Computed values

Task: estimate the r²SCAN+rVV10 result for TaCl5 adsorbed on amorphous Si3N4, surface groups: 4.3 NH2/nm² + 4.3 NH/nm² (in-plane cell area 1.16 nm²) (remark: includes a surface proton's move; one patch of a glass that a learned potential made; the slab has a lower form).
Answer: shortest distance from the molecule's Ta to the surface's N 2.02 Å, shortest distance from the molecule's Cl to the surface's H 2.18 Å, elongation of the molecule's most stretched Ta-Cl bond on adsorption 8 % and net Bader charge of the adsorbed molecule -0.36 e